zinc-blende GaAs, Ag(Ga) center, charge -1, spin 1/2, about C1 symmetry, nucleus: As with 3 Ga at 2.40 to 2.43 Å and 1 Ag at 2.51 Å, 4.09 Å from the atom with the most spin by HSE06 (remark: sensitive to the k-mesh; the isotropic part lacks core polarization; in a test radical the isotropic part was over 25% off the all-electron value) => isotropic part of the ⁷⁵As hyperfine interaction 23.2 MHz, ⁷⁵As anisotropic HFCC (A∥ − A_iso)/2 20.1 MHz